methylated amorphous SiO2 (a model of SiOCH), with 2.8 Si-CH3 and 1.4 OH per nm², reaction O-H* + Ru(tmm)(CO)3 → O-Ru(CO)3(tmm·H)* (Ru(tmm)(CO)3 = tricarbonyl(trimethylenemethane)ruthenium) at a full inhibitor layer of (dimethylamino)dimethyl(3,3,3-trifluoropropyl)silane (bound by SiMe2(C2H4CF3)(NMe2) + H* → SiC5H10F3* + C2H7N; 0.7 per nm²), 1.45 nm² cell
functional: HSE06-D3(BJ)//r2SCAN+rVV10
remark: not checked against measurements; an unconfirmed saddle; one patch of a glass that a learned potential made; the slab may have a lower form
apparent activation energy relative to the separated reactants: 1.61 eV
ΔE‡ (from the adsorbed state): 2.24 eV
ΔETS, inhibited minus uninhibited surface, each at its best site: 1.17 eV